Calculated properties

r2SCAN+rVV10 run on (0 0 1)-oriented Pt3Rh6Se16 surface (P-1), alternative termination finished: E_surf = 0.49 J/m^2